Computed values

A surface Rh atom (bonded to H and 9 Rh, and to C of the adsorbate; level with the adsorbate-free surface's top heavy atom) beside intact adsorbed Ta(NMe2)5 on bare Rh(111) surface (coverage 1.01 per nm²) was studied in RPBE ΔSCF on r2SCAN+rVV10 geometries (remark: its lab check passed, but had no case like this; at best metastable, as a reacted form is lower), where its Rh 3d5/2 core-electron binding energy (CEBE) from EF on a scale anchored to one measured line equals 306.90 eV and its Rh 3d5/2 core-level shift with respect to the substrate line equals -0.32 eV.